{"compound": "the reaction SiFCH3* → SiCH3* + F* on Si/Ti-terminated Ti5Si3(0001)", "method": "rev-vdW-DF2", "remark": "the program warned about an electronic state; the barrier may be too low, as DFT didn't follow the whole path", "stretched Si-F bond length in the TS geometry (bond breaking) [Å]": 2.28, "transition-state imaginary-mode wavenumber with immobile slab atoms, sign dropped [cm⁻¹]": 140, "transition-state net Bader charge of the adsorbate [e]": -1.05, "zero-point energy correction to the forward activation energy [eV]": -0.02}
{"compound": "clean Mo(110) single-crystal surface", "system": "ordered monolayer of the carboxylic acid C8H8O2 (R-COOH → RCOO* + ½ H2, R = benzyl), 4.09 × 10¹⁴ molecules/cm², 2 per cell", "method": "r2SCAN+rVV10 on rev-vdW-DF2 geometries", "remark": "this kind of calculation missed its lab check; such changes were mostly too negative; a carboxylate has bent over, and binds through its carbon too", "coating-induced work function change [eV]": -0.73}
{"compound": "wurtzite GaN", "system": "Be-As pair (Be_i–As_N), charge +2, atom: Be with 3 N at 1.71 Å and 6 Ga at 2.27 to 2.59 Å, part of the defect", "method": "HSE06 ΔSCF on r2SCAN geometries", "remark": "such values missed their lab check, which had only other elements", "ΔEB(Be 1s) relative to Be_Ga (q = -1) [eV]": 3.10}
{"compound": "(101) surface of α-cristobalite SiO2 with 4.9 Q³ silanols per nm²", "system": "reaction Y-O-H* + SiH(NMe2)3 → Y-O-SiH(NMe2)2* + HNMe2 (next cycle's ligand exchange; following O-H* + YCp3 → O-Y(C5H5)2* + CpH and then O-Y(C5H5)2* + H2O → O-Y(C5H5)(OH)* + CpH and then O-Y(C5H5)(OH)* + H2O → O-Y(OH)2* + CpH; the grafted Y is bonded to three O and one OH of the surface), cell area 1.63 nm²", "method": "r2SCAN+rVV10", "remark": "a surface group had already gained or lost an atom, unlike in the equation; the reference surface relaxed to a lower form; the starting fragment isn't quite the equation's", "top of the slab's occupied states referenced to vacuum before the step [eV]": -6.71, "slab ε_LUMO referenced to the vacuum level (before reaction) [eV]": -1.49, "outward dipole moment of the cell at the transition state relative to the unreacted surface [e Å]": -0.08}
{"compound": "non-crystalline In-Zn oxide of metal composition In:Zn = 2:1", "system": "In atom (bonded to 6 O; 2.69 Å from the defect) at interstitial H (charge +1; as a hydroxyl; nearest metals In at 2.6 Å, In at 2.7 Å, In at 2.8 Å, In at 2.9 Å and In at 3.0 Å)", "method": "HSE06 on r2SCAN geometries", "remark": "such values missed their lab check, which had only other elements; a learned potential made the glass", "¹¹⁵In nuclear quadrupole coupling constant (C_Q) [MHz]": 144}
{"compound": "rock-salt MgO", "system": "Sc-Li pair (Sc_Mg–Li_Mg), charge +1, spin 1/2, about Cs symmetry, nucleus: Mg with 6 O at 2.01 to 2.21 Å, 2.21 Å from the atom with the most spin", "method": "HSE06", "remark": "HSE06, which gave the structure, may spread the hole too far; the isotropic part lacks core polarization", "smallest-magnitude principal value of the ²⁵Mg hyperfine tensor [MHz]": 5.14, "²⁵Mg principal hyperfine coupling constant of intermediate magnitude [MHz]": 6.98, "largest-magnitude ²⁵Mg A-tensor eigenvalue [MHz]": 6.98}
{"compound": "monoclinic ZrO2", "system": "vacancy-Mg pair (V_O–Mg_Zr), charge -1, spin 1/2, on the O site with 3 Zr at a mean 2.09 Å, about C1 symmetry, nucleus: Zr with 7 O at 2.06 to 2.27 Å, 3.4 Å from the atom with the most spin", "method": "r2SCAN on HSE06 geometries", "remark": "not checked against measurements", "⁹¹Zr quadrupole coupling constant CQ [MHz]": -25.4}
{"compound": "amorphous phase of InGaZnO4 (3 K/ps quench)", "system": "Ga atom (bonded to 4 O; 3.83 Å from the defect) at an O vacancy with one H 2.9 Å away (charge -1; as H on metal; the missing O was bonded to 3 In; the metals nearest to the vacant site are In at 1.9 Å, In at 1.9 Å, In at 2.0 Å, Zn at 2.9 Å and Ga at 3.5 Å)", "method": "r²SCAN", "remark": "not checked against measurements; a learned potential made the glass; metals trap two of the electrons, and in HSE06 such forms are almost never as stable as charge +1; includes a lasting rearrangement of the glass; without the cell's charged background, about 0.2 eV higher per unit of positive charge; with the core hole its sign may differ", "Ga 1s binding energy shift in the initial-state approximation, relative to the Ga mean in the pristine film [eV]": -0.17, "initial-state Ga 1s core-level shift (CLS) from the same atom's binding energy in the pristine structure [eV]": 0.02}